First-principles data

TlCa7W8O32 (space group P-4, No. 81) by r2SCAN+U+rVV10 -> formation energy per atom -2.67 eV/atom
LiCd5InS7 (space group Pm, No. 6) by HSE06+D3 -> formation energy per atom -0.80 eV/atom
RbNaNi2Rh2AlSi3 (space group Pmm2, No. 25) by r2SCAN+rVV10 -> formation energy per atom -0.42 eV/atom
Cr4Sb2O9 (space group C2/c) by r2SCAN+U -> formation energy per atom -2.06 eV/atom
K4CdAs2 (space group R-3m, No. 166) by DFT (r2SCAN) -> formation energy per atom -0.56 eV/atom
Sr8Ru15Sb16 (space group P-4m2) by SCAN -> formation energy per atom -0.52 eV/atom
Ta2Si (space group I4/mcm, No. 140) by DFT (r2SCAN) -> formation energy per atom -0.61 eV/atom [experimental value: formation enthalpy -29.3 kcal/mol, or -0.424 eV/atom (298 K)]
Rb2SnO2 (space group P2_12_12_1, No. 19) by DFT (r2SCAN) -> formation energy per atom -1.52 eV/atom
Mg3IrW4O16 (space group P2/c) by r2SCAN+U -> formation energy per atom -2.31 eV/atom
Zn2PCl (space group P41212) by hybrid DFT (HSE06) -> formation energy per atom -0.66 eV/atom
Gd4Al2O9 (space group P21/c) by DFT (r2SCAN) -> formation energy per atom -3.61 eV/atom
U2V2O11 (space group P2_1/c, No. 14) by DFT (r2SCAN) -> formation energy per atom -2.89 eV/atom